First-principles data

Task: estimate the r2SCAN result for ordered Ba₁.₅Sr₁.₅Au₂Zn₂As₄ (C2/m, #12) (remark: doubtful: it includes the strain energy of another functional's geometry).
Answer: energy of mixing from Ba3Au2Zn2As4 and Sr3Au2Zn2As4 in the P-3m1 structure 8.176 meV/atom